We ran r²SCAN ΔSCF on HSE06 geometries on an O atom (bonded to 2 Si at 1.61 Å with an angle of 141°; 3.0 Å into the amorphous SiO2 from the Si/SiO2 interface at the channel's upper face) in a stack of Al-doped HfO2/SiO2 dielectric stack on the (001) surface of silicon (remark: atoms' shifts narrowly missed their lab check; one small model of the interface) and found that its ΔBE(O 1s) vs. the interior mean of the a-SiO2 on the channel's top surface is -0.11 eV. We ran HSE06 ΔSCF on an O atom (bonded to 1 Ga at 1.88 Å, 1 Zn at 1.99 Å and 1 In at 2.17 Å; 4.3 Å into the amorphous InGa3Zn2O8 from the interface) in a stack of all-amorphous Al2O3-on-InGa3Zn2O8 stack (remark: atoms' shifts narrowly missed their lab check; one small model of the interface) and found that its O 1s binding energy shift relative to the average inside the amorphous InGa3Zn2O8 is -0.45 eV. When Pt on Hf's site in HfZrO4 in Pc (polar orthorhombic phase, Hf and Zr in alternate (001) planes, charge -2, atom: O with 2 Zr at 2.06 to 2.10 Å and 1 Hf at 2.14 Å, 2.9 Å from the defect) is calculated with PBEsol ΔSCF on r²SCAN geometries (remark: such values missed their lab check), the O 1s XPS chemical shift vs. the equivalent site in the defect-free crystal is -1.00 eV and the O 1s binding energy minus its site-averaged value in the defect-free lattice is -0.78 eV. We ran r²SCAN ΔSCF on HSE06+D3(BJ) geometries on an O atom (bonded to 1 O at 1.44 Å and 1 Hf at 2.02 Å with an angle of 107°; 0.0 Å from the defect's centre; 2.4 Å into the amorphous HfO2 from the interface) at an O dangling bond (backed by one Hf) (charge +1; 2.4 Å into the amorphous HfO2 from the interface) in a stack of non-crystalline HfO2 on top of a single MoS2 monolayer (remark: atoms' shifts narrowly missed their lab check; one small model of the interface; atoms move off their sites) and found that its O 1s chemical shift relative to the same atom in the absence of the defect is 1.57 eV. When an O atom (bonded to 3 Si at 1.77 to 1.81 Å; 4.0 Å from the defect's centre; 4.0 Å into the amorphous SiO2 from the interface) at an O vacancy (charge +2; 3.5 Å into the amorphous SiO2 from the interface) in a stack of monoclinic HfO2(001) on amorphous SiO2 is calculated with HSE06 ΔSCF (remark: atoms' shifts narrowly missed their lab check; one small model of the interface; includes a wider rearrangement of the stack; atoms move off their sites; includes this model's interface dipole; not converged with the cell's size), the shift in the oxygen 1s binding energy from its average in the interior of the monoclinic HfO2 in the structure without the defect is 4.30 eV. When an O atom (bonded to 3 Al at 1.77 to 1.97 Å; 2.8 Å from the defect's centre; 2.6 Å into the amorphous Al2O3 from the interface) at an O vacancy (charge 0; 4.2 Å into the amorphous Al2O3 from the interface) in a stack of all-amorphous Al2O3-on-In3GaZn2O8 stack is calculated with HSE06 ΔSCF (remark: atoms' shifts narrowly missed their lab check; one small model of the interface; includes this model's interface dipole), the O 1s CLS vs. mean BE inside defect-free a-In3GaZn2O8 is 0.96 eV. We ran r²SCAN ΔSCF on r²SCAN+rVV10 geometries on an O atom (in C13H17HfO4; bonded to C and Hf; accepting an H bond from O) of the adsorbed product of the step O-Hf(MeCp)2(OMe)* + O3 → O-Hf(MeCp)(OMe)(MeCpO3)* (earlier: Hf(MeCp)2Me(OMe) binds at O-H and loses Me as CH4) on hydroxylated α-cristobalite SiO2(101) (single silanols, 4.9 OH/nm²) (adsorbate coverage of 0.61 per nm²) (remark: not checked against measurements; the product may have lower forms) and found that its core-level O 1s binding-energy shift (relative to O bonded to C and Hf in gaseous Hf(MeCp)2Me(OMe)) is 1.01 eV, its initial-state part of the O 1s shift (relative to O bonded to C and Hf in gaseous Hf(MeCp)2Me(OMe)) is 1.58 eV and its final-state (screening) part of the O 1s shift (relative to O bonded to C and Hf in gaseous Hf(MeCp)2Me(OMe)) is -0.57 eV. We ran PBEsol ΔSCF on r²SCAN+rVV10 geometries on an O atom (in MoO2; bonded to Mo; one of 2 alike) of the adsorbed product of the step MoO2Cl* → MoO2* + Cl* (earlier: MoO2Cl2 dissociates at its bond to Cl) on uncovered (111) face of platinum (adsorbate coverage of 0.94 per nm²) (remark: not checked against measurements; the program warned about the relaxation's electronic state; the product may have lower forms) and found that its O 1s binding energy shift relative to O bonded to Mo in gas-phase MoO2Cl2 (work function of the adsorbate-free surface added) is -3.39 eV. When an O atom (of a hydroxyl; neighbours Zn at 1.98 Å (which has 5 O), In at 2.24 Å (5 O); H at 0.999 Å; 1.0 Å from the defect) at interstitial H (charge -1; as a hydroxyl; nearest metals Zn at 2.4 Å, Zn at 2.4 Å, Zn at 2.5 Å, In at 2.7 Å and In at 3.0 Å) in In-Zn-O in the amorphous phase (In:Zn at. ratio 1:1) is calculated with LAK ΔSCF on r²SCAN geometries (remark: a learned potential made the glass; it may ionize in a larger cell; metals trap two of the electrons, and in HSE06 such forms are almost never as stable as charge +1; without the cell's charged background, about 0.2 eV higher per unit of positive charge), the O 1s XPS binding energy shift vs. the mean over O atoms in the defect-free film is 0.19 eV. When an O atom (neighbours Ga at 1.83 Å (which has 4 O), Ga at 1.93 Å (4 O), Ga at 2.13 Å (5 O), Zn at 2.24 Å (4 O)) in Ga-Zn-O in the amorphous phase (Ga:Zn at. ratio 5:1) (non-defective cell, melt-quench realization 1) is calculated with r²SCAN ΔSCF (remark: not checked against measurements; a learned potential made the glass), the O 1s XPS binding energy shift vs. the mean over O atoms in the defect-free film is 0.34 eV. When an O atom (neighbours Ga at 1.84 Å (which has 4 O), Ga at 1.86 Å (4 O), Zn at 2.06 Å (4 O); 3.56 Å from the defect) at an O vacancy holding one H (charge -1; as H on metal; the missing O was bonded to 2 In, 1 Ga and 1 Zn; nearest metals Ga at 1.8 Å, Zn at 1.9 Å, In at 2.3 Å, In at 3.5 Å and In at 3.6 Å) in amorphous InGaZnO4 quenched at 270 K/ps is calculated with HSE06 ΔSCF on r²SCAN geometries (remark: not checked against measurements; a learned potential made the glass; metals trap two of the electrons, and in HSE06 such forms are almost never as stable as charge +1; includes a lasting rearrangement of the glass; without the cell's charged background, about 0.2 eV higher per unit of positive charge), the O 1s XPS binding energy shift vs. the mean over O atoms in the defect-free film is -0.09 eV. We ran HSE06 ΔSCF on r²SCAN+rVV10 geometries on an O atom (in C2H3O2; bonded to C; accepting an H bond from N) of reacted acetic acid (split into C2H3O2 (on Hf) and H (on N)) on aminated monoclinic HfO2(001) with 3.8 × 10¹⁴ cm⁻² bridging NH2 and 3.8 × 10¹⁴ cm⁻² bridging OH (adsorbate coverage of 0.95 per nm²) (remark: not checked against measurements; the surface is metastable, as it has a lower form; other products may be lower) and found that its ΔEB(O 1s) relative to C-bonded O in AcOH gas is -2.01 eV. We ran r²SCAN ΔSCF on HSE06 geometries on an O atom (bonded to 2 Si at 1.59 to 1.60 Å with an angle of 162°; 3.4 Å from the defect's centre; 1.9 Å into the amorphous SiO2 from the interface at the C face (000-1) of 4H-SiC) at a C dangling bond (backed by three Si) with added F (charge 0; at the interface at the C face (000-1) of 4H-SiC) in a stack of SiO2 on the polar faces of 4H-SiC (model 3) (remark: atoms' shifts narrowly missed their lab check; one small model of the interface) and found that its O 1s chemical shift relative to the same atom in the absence of the defect is -0.12 eV. We ran LAK ΔSCF on r²SCAN geometries on an O atom (neighbours Zn at 1.96 Å (which has 4 O), Zn at 2.06 Å (5 O), In at 2.11 Å (4 O), In at 2.17 Å (6 O)) in amorphous InGaZnO_x (In/Ga/Zn molar ratio 2/1/2) (non-defective cell, melt-quench realization 1) (remark: not checked against measurements; a learned potential made the glass) and found that its O 1s XPS binding energy shift vs. the mean over O atoms in the defect-free film is 0.30 eV. We ran r²SCAN ΔSCF on r²SCAN+rVV10 geometries on an O atom (in Cl2MoO2; bonded to Mo, and to Si of the surface) of reacted MoO2Cl2 (inserted into a surface Si-Si bond) on OH/H-terminated Si(100)-(2×1) (one of each per dimer, all OH on the same side of the dimer row) (adsorbate coverage of 0.85 per nm²) (remark: not checked against measurements; other products may be lower; less sure, as electrons probably drifted into a level that the hole pulls down) and found that its ΔEB(O 1s) relative to Mo-bonded O in MoO2Cl2 gas is -2.79 eV and its O 1s core-level shift minus its initial-state part, relative to O bonded to Mo in gas-phase MoO2Cl2 is -2.23 eV. When an O atom (neighbours Zn at 1.99 Å (which has 4 O), Ga at 2.03 Å (5 O), In at 2.13 Å (5 O), In at 2.15 Å (5 O)) in amorphous InGaZnO_x (In/Ga/Zn molar ratio 2/1/1) (non-defective cell, melt-quench realization 1) is calculated with HSE06 ΔSCF on r²SCAN geometries (remark: not checked against measurements; a learned potential made the glass), the O 1s XPS binding energy shift vs. the mean over O atoms in the defect-free film is 0.42 eV.